Compound & Symmetry & Functional & Energy gain of the lowest magnetic state found (collinear or noncollinear) over the trial's own order [meV per magnetic atom] & Noncollinear stabilization energy with the crystal structure held fixed [meV per magnetic atom] & Angle between the closest noncollinear magnetic moments [deg] & Stabilisation energy of non-collinear magnetic order with respect to the lowest-energy collinear order [meV per magnetic atom] & Energy gain of noncoplanar order over the lowest coplanar or collinear state [meV per magnetic atom] & E_FM − E_min (minimum over collinear and non-collinear orders) [meV per magnetic atom] \\
\hline
Na2MnNb2O5 & R3m & r2SCAN+U & 24.0 & 35.8 & 120 & 24.0 & 0.0 & 281 \\